{"compound": "Ba2PdAl4Si3", "space_group": "P-4m2", "method": "r2SCAN meta-GGA", "wavelength (dip in reflectance) [nm]": 570, "reflectance (dip in reflectance) [%]": 48}
{"compound": "Y3Ir2PdAl3", "space_group": "P-62m", "method": "r2SCAN meta-GGA", "wavelength (dip in reflectance) [nm]": 580, "reflectance (dip in reflectance) [%]": 43}
{"compound": "TiCuAu", "space_group": "I4mm", "method": "r2SCAN meta-GGA", "wavelength (dip in reflectance) [nm]": 410, "reflectance (dip in reflectance) [%]": 40}
{"compound": "titanium", "space_group": "P6_3/mmc", "method": "r2SCAN meta-GGA", "wavelength (dip in reflectance) [nm]": 400, "reflectance (dip in reflectance) [%]": 49}
{"compound": "Sc2Pt9Zn", "space_group": "P4/mmm", "method": "r2SCAN meta-GGA", "wavelength (dip in reflectance) [nm]": 700, "reflectance (dip in reflectance) [%]": 51}
{"compound": "Y4SbAs2P", "space_group": "P2/m", "method": "r²SCAN+rVV10", "wavelength (dip in reflectance) [nm]": 420, "reflectance (dip in reflectance) [%]": 34}
{"compound": "Ca3NiAl3Ge2", "space_group": "P-62m", "method": "r2SCAN meta-GGA", "wavelength (dip in reflectance) [nm]": 720, "reflectance (dip in reflectance) [%]": 48}
{"compound": "La2PdCuSi2", "space_group": "P-6m2", "method": "r2SCAN meta-GGA", "wavelength (dip in reflectance) [nm]": 530, "reflectance (dip in reflectance) [%]": 31}
{"compound": "Cu2IrIn", "space_group": "P4/mmm", "method": "r2SCAN meta-GGA", "wavelength (dip in reflectance) [nm]": 510, "reflectance (dip in reflectance) [%]": 47}
{"compound": "Y6As2PSe3", "space_group": "C2/m", "method": "r2SCAN meta-GGA", "wavelength (dip in reflectance) [nm]": 660, "reflectance (dip in reflectance) [%]": 6}
{"compound": "ZrFeCoSn", "space_group": "F-43m", "method": "r2SCAN meta-GGA", "wavelength (dip in reflectance) [nm]": 580, "reflectance (dip in reflectance) [%]": 42}
{"compound": "Ni3Pd2Ga8", "space_group": "Cmmm", "method": "r2SCAN meta-GGA", "wavelength (dip in reflectance) [nm]": 480, "reflectance (dip in reflectance) [%]": 48}
{"compound": "CaMnC", "space_group": "P4/nmm", "method": "r²SCAN+rVV10", "wavelength (dip in reflectance) [nm]": 400, "reflectance (dip in reflectance) [%]": 23}
{"compound": "Sc3AgAu2", "space_group": "P-3m1", "method": "r2SCAN meta-GGA", "wavelength (dip in reflectance) [nm]": 510, "reflectance (dip in reflectance) [%]": 26}
{"compound": "Ta4FeRu3", "space_group": "I4/mmm", "method": "r2SCAN meta-GGA", "wavelength (dip in reflectance) [nm]": 650, "reflectance (dip in reflectance) [%]": 50}
{"compound": "Y2RhTe", "space_group": "R3m", "method": "r²SCAN+rVV10", "wavelength (dip in reflectance) [nm]": 570, "reflectance (dip in reflectance) [%]": 36}
{"compound": "K6HgO2", "space_group": "P-31m", "method": "r²SCAN+rVV10", "wavelength (dip in reflectance) [nm]": 740, "reflectance (dip in reflectance) [%]": 16}
{"compound": "Mg8Ir2Pd", "space_group": "Immm", "method": "r2SCAN meta-GGA", "wavelength (dip in reflectance) [nm]": 430, "reflectance (dip in reflectance) [%]": 49}
{"compound": "V3WMo8", "space_group": "Immm", "method": "r2SCAN meta-GGA", "wavelength (dip in reflectance) [nm]": 400, "reflectance (dip in reflectance) [%]": 53}
{"compound": "CaIrAl6", "space_group": "P4/mmm", "method": "r2SCAN meta-GGA", "wavelength (dip in reflectance) [nm]": 620, "reflectance (dip in reflectance) [%]": 44}
{"compound": "Y8P4S3", "space_group": "C2/m", "method": "r2SCAN meta-GGA", "wavelength (dip in reflectance) [nm]": 570, "reflectance (dip in reflectance) [%]": 16}
{"compound": "CaLaAuSi3", "space_group": "Fmmm", "method": "r2SCAN meta-GGA", "wavelength (dip in reflectance) [nm]": 630, "reflectance (dip in reflectance) [%]": 41}
{"compound": "Sr4Zn2AlSi5", "space_group": "P-6m2", "method": "r2SCAN meta-GGA", "wavelength (dip in reflectance) [nm]": 580, "reflectance (dip in reflectance) [%]": 33}
{"compound": "AuZn", "space_group": "P2/m", "method": "r2SCAN meta-GGA", "wavelength (dip in reflectance) [nm]": 510, "reflectance (dip in reflectance) [%]": 65}
{"compound": "La3Pt4Sn4", "space_group": "Immm", "method": "r2SCAN meta-GGA", "wavelength (dip in reflectance) [nm]": 390, "reflectance (dip in reflectance) [%]": 43}
{"compound": "Ti2RhCu", "space_group": "I4/mmm", "method": "r2SCAN meta-GGA", "wavelength (dip in reflectance) [nm]": 460, "reflectance (dip in reflectance) [%]": 41}
{"compound": "BaSrNi4Ge2", "space_group": "P-6m2", "method": "r2SCAN meta-GGA", "wavelength (dip in reflectance) [nm]": 600, "reflectance (dip in reflectance) [%]": 42}
{"compound": "MgPtAl4", "space_group": "Cmcm", "method": "r2SCAN meta-GGA", "wavelength (dip in reflectance) [nm]": 700, "reflectance (dip in reflectance) [%]": 66}
{"compound": "Y2Au3InAl4", "space_group": "P-4m2", "method": "r2SCAN meta-GGA", "wavelength (dip in reflectance) [nm]": 620, "reflectance (dip in reflectance) [%]": 46}
{"compound": "Mn2Pt5Cu", "space_group": "I4/mmm", "method": "r2SCAN meta-GGA", "wavelength (dip in reflectance) [nm]": 480, "reflectance (dip in reflectance) [%]": 57}
{"compound": "Sr2Cu4GeP3", "space_group": "P-4m2", "method": "r2SCAN meta-GGA", "wavelength (dip in reflectance) [nm]": 500, "reflectance (dip in reflectance) [%]": 29}
{"compound": "YMg2P2", "space_group": "P-3m1", "method": "r2SCAN meta-GGA", "wavelength (dip in reflectance) [nm]": 680, "reflectance (dip in reflectance) [%]": 15}